{"formula": "ordered Ta0.5Nb0.5C", "sg": "P6_3/mmc, #194", "xc": "r2SCAN", "energy above competing phases [meV/atom]": -12, "states at Fermi level [per eV per atom]": 0.17}
{"formula": "Na2Y2B2TeO10", "sg": "P2_1/c, #14", "xc": "r2SCAN", "energy above competing phases [meV/atom]": -18}
{"formula": "NaNpO3", "sg": "Pnma, #62", "xc": "r2SCAN", "energy above competing phases [meV/atom]": 46}
{"formula": "Nb8O9N7", "sg": "Pmm2, #25", "xc": "r2SCAN", "energy above competing phases [meV/atom]": 82, "cohesive energy [eV/atom]": 6.62, "states at Fermi level [per eV per atom]": 0.10}
{"formula": "TiTaAuB", "sg": "Cmcm", "xc": "r2SCAN", "remark": "with spin-orbit coupling", "energy above competing phases [meV/atom]": 46}
{"formula": "AgMgGe22O46", "sg": "P-1, #2", "xc": "r2SCAN", "energy above competing phases [meV/atom]": 60}
{"formula": "PbMn13SeS13", "sg": "R3, #146", "xc": "HSE06", "energy above competing phases [meV/atom]": 81}
{"formula": "TiSi11N16", "sg": "Pm", "xc": "HSE06", "energy above competing phases [meV/atom]": 40}
{"formula": "Ba2MnO3", "sg": "Pnma", "xc": "r²SCAN+U", "energy above competing phases [meV/atom]": 29}
{"formula": "CrZr31O15N33", "sg": "P1, #1", "xc": "r2SCAN", "energy above competing phases [meV/atom]": 32}
{"formula": "CoPtP", "sg": "Pnma, #62", "xc": "r2SCAN", "remark": "with spin-orbit coupling", "energy above competing phases [meV/atom]": 81}
{"formula": "KGa2W6N9", "sg": "P-6", "xc": "r2SCAN", "energy above competing phases [meV/atom]": 104, "states at Fermi level [per eV per atom]": 0.17}
{"formula": "La5Th3Ge6", "sg": "P1, #1", "xc": "r2SCAN", "remark": "with spin-orbit coupling", "energy above competing phases [meV/atom]": 41}
{"formula": "Bi3Ni2CoO8", "sg": "Pmc21", "xc": "HSE06", "remark": "with spin-orbit coupling", "energy above competing phases [meV/atom]": 88}
{"formula": "Cu2InS3", "sg": "Cc", "xc": "r2SCAN", "energy above competing phases [meV/atom]": 10, "cohesive energy [eV/atom]": 3.70, "states at Fermi level [per eV per atom]": 0.55}
{"formula": "Fe2RhBO6", "sg": "P2_12_12_1, #19", "xc": "r²SCAN+U", "energy above competing phases [meV/atom]": 15}